When Na(NH3)H (Cc) is calculated with r2SCAN, the heat of formation is -0.27 eV/atom.